## α-TeO2 (P41212), +1% biaxial strain in the (001) plane
GGA-PBEsol results
directionally averaged hole effective mass (harmonic mean): 1.921 m_e
median ħω of optical transitions: 5.492 eV
energy difference ΔE with respect to the unstrained lattice: 0.547 meV/atom
average in-plane stress (σxx + σyy)/2 (tensile > 0): 0.896 GPa

## tetragonal silver sodium indium telluride AgNaIn2Te4 (I-42m, #121)
SCAN results
directionally averaged hole effective mass (harmonic mean): 0.252 m_e

## hexagonal BaCaPH (P6_3mc, #186)
optB88-vdW results
remark: doubtful
directionally averaged hole effective mass (harmonic mean): 1.665 m_e

## tetragonal Li2CaGeSe4 (I-42m, #121)
AM05 results
directionally averaged hole effective mass (harmonic mean): 0.531 m_e

## monoclinic Li4Sr4As3P (Pm, #6), at 1 GPa
PBEsol+D3(BJ) results
directionally averaged hole effective mass (harmonic mean): 0.296 m_e

## tetragonal lithium silver indium selenide LiAgIn2Se4 (I-4, #82), +2% biaxial strain in the (100) plane
GLLB-SC results
directionally averaged hole effective mass (harmonic mean): 0.401 m_e

## scheelite strontium tungsten oxide, -1.5% uniaxial strain along [110]
GGA-PBEsol results
remark: doubtful
directionally averaged hole effective mass (harmonic mean): 2.282 m_e

## C5H8Te3 (C2/c)
DFT-LDA results
directionally averaged hole effective mass (harmonic mean): 1.310 m_e

## monoclinic Cs2KHS2O8 (C2/m, #12)
HSE results
remark: doubtful
directionally averaged hole effective mass (harmonic mean): 7.829 m_e

## tetragonal Ca3GeSe4 (P4/mmm, #123)
GGA-PBEsol results
directionally averaged hole effective mass (harmonic mean): 0.157 m_e
G_Hill: 34.86 GPa
Young's modulus (Voigt–Reuss–Hill average): 86.33 GPa
elastic stiffness constant C11: 102.7 GPa
elastic stiffness constant C12: 46.30 GPa

## monoclinic C10H8N2 (P2_1/c, #14)
rVV10 results
remark: doubtful
directionally averaged hole effective mass (harmonic mean): 3.965 m_e

## monoclinic C10H2I2O2S2 (P2_1/c, #14)
MS-PBEl results
directionally averaged hole effective mass (harmonic mean): 1.505 m_e

## AuInGeSe2S2 (C2), +0.8% uniaxial strain along [100]
HSE results
remark: doubtful
directionally averaged hole effective mass (harmonic mean): 1.286 m_e

## thiourea (CH4N2S) (Pnma), +2.4% uniaxial strain along [001], other dimensions held
r2SCAN+D3(BJ) results
remark: doubtful
directionally averaged hole effective mass (harmonic mean): 1.351 m_e

## orthorhombic gallium orthovanadate (Cmmm, #65)
r²SCAN results
directionally averaged hole effective mass (harmonic mean): 1.757 m_e
G_Hill: 103.7 GPa
Young's modulus (Voigt–Reuss–Hill average): 267.7 GPa
VRH Poisson's ratio: 0.291
polycrystalline P-wave velocity: 8.210 km/s

## triclinic C15H26O3S (P1, #1), at 1.5 GPa
r2SCAN+D3(BJ) results
remark: doubtful
directionally averaged hole effective mass (harmonic mean): 6.347 m_e

## cubic francium potassium gallium chloride Fr2KGaCl6 (Fm-3m, #225)
GGA-PBEsol results
remark: doubtful
directionally averaged hole effective mass (harmonic mean): 2.324 m_e

## monoclinic Sc3SbSe2Te4 (Pm, #6)
DFT-LDA results
directionally averaged hole effective mass (harmonic mean): 0.558 m_e

## triclinic C6Al2Cl10N2S4 (P-1, #2), -1% uniaxial strain along [001]
DFT-LDA results
remark: doubtful
directionally averaged hole effective mass (harmonic mean): 2.458 m_e

## B2AsP (P-4m2)
GFN1-xTB (tight binding) results
directionally averaged hole effective mass (harmonic mean): 0.217 m_e
G_Hill: 131.8 GPa
Young's modulus (Voigt–Reuss–Hill average): 310.2 GPa
elastic stiffness constant C11: 352.3 GPa
elastic stiffness constant C12: 37.58 GPa

## rhombohedral CdZn4S2Se3 (R3m, #160)
mBJ results
directionally averaged hole effective mass (harmonic mean): 0.484 m_e

## oxammite (C2H10N2O5), +2.4% biaxial strain in the (100) plane
r2SCAN+D3(BJ) results
directionally averaged hole effective mass (harmonic mean): 4.606 m_e
energy difference ΔE with respect to the unstrained lattice: 1.545 meV/atom
average in-plane stress (σxx + σyy)/2 (tensile > 0): 1.286 GPa

## trigonal Cd8SSe7 (P3m1, #156)
GGA-PBEsol results
directionally averaged hole effective mass (harmonic mean): 0.186 m_e

## 1T-hafnium(IV) selenide (P-3m1, #164)
DFT-LDA results
directionally averaged hole effective mass (harmonic mean): 0.230 m_e